Formula	Symmetry	Case	Theory	Remark	Result
an isolated pair of neutral Rh and Bi atoms	-	lowest electronic state found, relative to the separate atoms	scalar-relativistic CCSD(T)	not checked against measurements; lacks spin-orbit coupling, which matters here	two-body interaction energy at 1.2 Å separation 135.7 eV; two-body interaction energy at 1.3 Å separation 88.06 eV; two-body interaction energy at 1.4 Å separation 56.73 eV; two-body interaction energy at 1.5 Å separation 35.67 eV; two-body interaction energy at 1.6 Å separation 21.56 eV; two-body interaction energy at 1.8 Å separation 6.443 eV
LuNiAl4	Cmcm, #63	r2SCAN structure, axes a < c < b	DFT (PBEsol)	-	specific Sharvin conductance, (001) plane 0.489 ×10¹⁵ S/m²; specific Sharvin conductance, (100) plane 0.553 ×10¹⁵ S/m²; specific Sharvin conductance, (010) plane 0.292 ×10¹⁵ S/m²; specific Sharvin conductance, (110) plane 0.540 ×10¹⁵ S/m²; specific Sharvin conductance, (101) plane 0.546 ×10¹⁵ S/m²; specific Sharvin conductance, (011) plane 0.460 ×10¹⁵ S/m²
aqueous cleavage of the Si-O bond of Si(OH)2-O in the ring Si(OH)2O(SiH2O)2 (a cluster model of strained SiO2) by acid hydrolysis with H3O⁺	-	3 further explicit waters, etchant at 1 mol/L, associative path	LC-ωPBE-D3(BJ)/SMD//B3LYP-D4	this method missed its lab check; probably too high, as the hydronium must stay beside the bond	relative Gibbs energy of the pre-reactive complex (25 °C, separated reactants as zero) 34.4 kJ/mol; Gibbs energy change from the separated reactants to the first intermediate (adduct) at 25 °C 72.2 kJ/mol; Gibbs energy ΔG of the 2nd intermediate (addition complex) relative to the infinitely separated reactants at 25 °C 95.7 kJ/mol; G(product complex) − G(separated reactants) at 25 °C 39.5 kJ/mol
TaN	P-6m2, #187	WC-type structure, in tension along [2-1-10], other stresses relaxed	DFT (r2SCAN)	-	true stress σ at a tensile strain of 1% 5.75 GPa; true stress σ at a tensile strain of 2.5% 14.0 GPa; true stress σ at a tensile strain of 5% 26.5 GPa; true stress σ at a tensile strain of 7.5% 36.8 GPa; true stress σ at a tensile strain of 10% 45.5 GPa; true stress σ at a tensile strain of 12.5% 52.5 GPa
bare (111)-oriented iridium surface	-	surface Ir atom (bonded to 9 Ir, and to N of the adsorbate; 0.1 Å above the adsorbate-free surface's top heavy atom; one of 2 alike) beside intact adsorbed NH2, coverage 0.98 per nm²	PBEsol ΔSCF on r2SCAN+rVV10 geometries	-	Ir 4f7/2 binding energy (referenced to the Fermi level, calibrated to one measured line) 60.65 eV; Ir 4f7/2 core-level shift with respect to the substrate line -0.16 eV
gaseous ZnCp	-	name: (cyclopentadienyl)zinc	ωB97X-D3(BJ)	-	Hirshfeld atomic charge of Zn 0.29 e; total Hirshfeld charge of the cyclopentadienyl group -0.29 e; Hirshfeld spin population on the Zn atom 0.87; total Hirshfeld spin population of the C5H5 fragment 0.12
gas-phase reaction HfBr(OMe)3 → HfBr(OMe)2 + OMe	-	-	a collision-limit estimate on CCSD(T)//PBE0-D3(BJ)	not checked against measurements	log10 of an upper bound on the high-pressure rate constant in s⁻¹ at 200 °C -36.3; log10 of an upper bound on the high-pressure rate constant in s⁻¹ at 300 °C -26.5; log10 of an upper bound on the high-pressure rate constant in s⁻¹ at 400 °C -19.6
Au	Fm-3m	Pt migration by the vacancy mechanism, path: the lowest for long-range travel, on Au's site, paired with a vacancy of Au	DFT (r2SCAN)	a rival form or path lies close; the same calculation in PBEsol missed its lab check	activation volume for migration (positive when the barrier increases with pressure) 3.2 Å³; dE_m/dε for in-plane biaxial strain, (111) plane (ε > 0 in tension, min. over orientations) -26 meV/%; strain derivative of the migration barrier for biaxial strain in the (111) plane (tensile positive), maximum over orientations -8 meV/%; minimum strain derivative of the migration barrier over orientations, uniaxial stress along [100] (tensile strain positive) -60 meV/%; upper limit over orientations of the slope of hopping barrier versus tensile strain, uniaxial loading along [100] 27 meV/%
TS3 of the aqueous SiF3-N(SiH3)2 + H2PO4⁻ reaction (Si–N cleavage, cluster model of SiN_x)	-	3 further explicit waters, etchant at 1 mol/L, associative path; at this point: Si-O forms	ωB97M-V/SMD//B3LYP-D4	-	Si-N WBO (bond to leaving group) 0.72; q_IAO(central Si) 1.94 e; IAO atomic charge on the departing N atom -1.32 e; Wiberg bond order of the Si–O bond being formed 0.07
aqueous [Sc(C5H7O2)(H2O)5]²⁺	-	capped trigonal prismatic, singlet, ligand bound by 2 carbonyl O; ligand, in any protonation state: acetylacetonate	B3LYP-D4/C-PCM with no outer waters	-	bond length from Sc to the ligand's carbonyl O 2.074 Å; min. Sc–water bond length 2.203 Å; longest Sc–O(aqua) distance 2.280 Å
Zr(NMe2)4 adsorbed on chlorinated monoclinic HfO2(-111), with 2.3 terminal Cl and 6.9 bridging Cl per nm²	-	coverage 0.76 per nm², intact	rev-vdW-DF2//r2SCAN+rVV10	not checked against measurements	E_ads (negative for stable adsorption) -0.67 eV
amorphous TiO2 surface with an OH density of 4.1 nm⁻²	-	reaction [C5H7O2]* + Hf(NMe2)4 → NMe2* + [C5H7O2]Hf(NMe2)3* (Hf(NMe2)4 = tetrakis(dimethylamido)hafnium) at a full inhibitor layer of acetylacetone (enol) (bound by Hacac + OH* → C5H7O2* + H2O; 2.0 per nm²), less one molecule per cell,, 1.46 nm² cell, gas at 10 Pa	transition-state theory on r2SCAN+rVV10	not checked against measurements; from a constrained structure, not a true saddle; one patch of a glass that a learned potential made; the product can fall back, so it assumes a further step that takes 1 s; with estimated vibrations	log10 of the site-normalised net rate (s⁻¹) at 150 °C, parallel reactions not considered -5.3; log10 of the site-normalised net rate (s⁻¹) at 250 °C, parallel reactions not considered -7.6; log10 of the site-normalised net rate (s⁻¹) at 350 °C, parallel reactions not considered -9.6
polar orthorhombic (Pca21) ZrO2 with Sm on 18.8% of the cation sites and compensating vacancies on 4.69% of the O sites	-	stress-free, one quasi-random Zr26Sm6O61 cell	HSE06 on r2SCAN+rVV10 geometries	not checked against measurements; the polar phase is strongly distorted; 4f levels left out	calculated E_gap (counting any defect levels) 5.08 eV
gas-phase ligand exchange InCp + AlCl3 → InCl + AlCpCl2	-	-	collision-limit rate theory on PBE0-D3(BJ)//ωB97X-D3(BJ)	not checked against measurements; no saddle was found, and the real rate may be far lower; one step's saddle wasn't found in DFT	base-10 logarithm of an upper limit to the limiting high-pressure rate constant k∞ in cm³ molecule⁻¹ s⁻¹ at 100 °C -11.3; base-10 logarithm of an upper limit to the limiting high-pressure rate constant k∞ in cm³ molecule⁻¹ s⁻¹ at 200 °C -10.8; base-10 logarithm of an upper limit to the limiting high-pressure rate constant k∞ in cm³ molecule⁻¹ s⁻¹ at 300 °C -10.5; base-10 logarithm of an upper limit to the limiting high-pressure rate constant k∞ in cm³ molecule⁻¹ s⁻¹ at 400 °C -10.3
surface-bound (CH3)3CN on silicon-terminated TaSi2(10-12)	-	-	optB88-vdW//rev-vdW-DF2	the same calculation in rev-vdW-DF2 missed its lab check	formation energy taking CH4(g), NH3(g) and H2(g) as reference states 1.44 eV
indium-doped wurtzite AlN (33.3% of cation sites)	-	(0001) film at +1% biaxial strain, one quasi-random Al32In16N48 cell	DFT (r2SCAN)	not checked against measurements	clamped static relative permittivity perpendicular to the c axis 9.35; clamped static relative permittivity along the c axis 10.71
OH-terminated amorphous SiO2 (4.1 OH nm⁻²)	-	etch step (*O)2Si(OH)2 + H2O(g) + H2O(g) → (*O)Si(OH)3 + *OH + H2O(g) (H2O breaking the Si-O back bond, with a second H2O as the proton's relay; once the site has reacted with 1 H2O), at the Si that starts bonded to O at 1.61, O at 1.63, O at 1.63 and O at 1.63 Å, whose 1.63 Å bond breaks, 1.45 nm² cell	r2SCAN+rVV10	one patch of a glass that a learned potential made; one site of one small amorphous model; the surface is metastable, as it has a lower form	highest occupied orbital energy ε_HOMO of the slab relative to E_vac (post-step, any volatile product removed) -8.38 eV; vacuum-referenced energy of the slab's lowest unoccupied state after reaction and desorption of any volatile product -1.94 eV; post-reaction outward dipole of the simulation cell minus that of the pre-reaction surface (any gas-phase product excluded) -0.17 e Å
short-circuited SrRuO3/PbTiO3/SrRuO3 (001) capacitor with a tetragonal P4mm film and SrO-terminated electrodes	-	9 cation planes thick, ending in TiO2, cubic perovskite SrRuO3 strained to fit the film, abrupt single-domain model, polarity named as it started	PBEsol with a finer k-mesh on r2SCAN+rVV10 geometries	the same calculation in HSE06 missed its lab check; the film is so thin that its interfaces distort its middle; the film lost most of its polarization as it relaxed; sensitive to spin	electron Schottky barrier height with polarization pointing away from the interface 0.55 eV; electron injection barrier at the electrode to which the polarization points 0.53 eV; hole SBH at the interface on the tail side of the polarization vector 0.92 eV; hole Schottky barrier height with polarization pointing toward the interface 0.95 eV
the hcp Ru(0001) / one sheet of graphene / fcc Rh(111) junction	-	listed from the bottom up, matched at 13:16:13 surface cells, strained by up to 0.8%, each crystal's close-packed rows turned from the last one's by 14° then 14°, taking the sheet's zigzag rows	vdW-DF-cx	the same calculation in r2SCAN missed its lab check; an idealized interface; a layer is distorted or partly rebuilt	work of adhesion (between the lower Ru and the graphene) 1.57 J/m²; work of adhesion (between the graphene and the upper Rh) 1.40 J/m²
amorphous In-Zn mixed oxide with a molar In-to-Zn ratio of 1:5	-	In atom (with a share of the trapped electrons; neighbours O at 2.17, 2.22 and 2.27 Å; nearest metal Zn at 2.80 Å; 4.38 Å from the defect) at interstitial H (charge -1; as a hydroxyl; nearest metals Zn at 2.4 Å, Zn at 2.4 Å, Zn at 2.6 Å, Zn at 2.8 Å and Zn at 2.9 Å)	LAK on r2SCAN geometries	such values missed their lab check, which had only other elements; a learned potential made the glass; it may ionize in a larger cell; metals trap two of the electrons, and in HSE06 such forms are almost never as stable as charge +1; includes a lasting rearrangement of the glass	¹¹⁵In NQCC (C_Q) -331 MHz; η (EFG) 0.37
bare Si(100), with buckled dimers (p(2×2))	-	reaction MoCl5 → MoCl4* + Cl* (dissociative adsorption), 1.18 nm² cell	r2SCAN+rVV10	an electron probably moves on adsorption; the surface has already gained unpaired spins	ZPE(adsorbed state before reaction) − ZPE(separated reactants) 0.04 eV
antipolar orthorhombic (Pbca) Hf0.5Zr0.5O2 with Ti on 6.25% of the cation sites	-	clamped to the polar phase's (001) plane at -3% biaxial strain, in its own lowest orientation, one quasi-random Hf15Zr15Ti2O64 cell	HSE06 on r2SCAN+rVV10 geometries	not checked against measurements	highest occupied level relative to that of the polar Pca2_1 film, aligned at the anions -0.23 eV; conduction-band-minimum shift from the polar Pca21 film's value, anion-aligned -0.23 eV
a free-standing (001) film of 6 cation layers cut from polar orthorhombic (Pca21) ZrO2	-	polar axis c, with 1 H2O taken up on each face per 27 Å² cell, faces named by its polarization as cut	LDA on r2SCAN+rVV10 geometries	the same calculation in r2SCAN+rVV10 missed its lab check; the film left that phase as it relaxed, and what it became depends on the search; rough, as the bare film leaves this phase	reaction energy per H2O taken up by the bare film (negative if exothermic) -2.471 eV
the reaction MoOCl4(g) + 4/3 CH3OH(g) → Mo(s) + 1/3 CO2(g) + CO(g) + 4 HCl(g) + 2/3 H2O(g)	-	-	CCSD(T) with measured sublimation enthalpies	-	ΔHr at 298 K 0.24 eV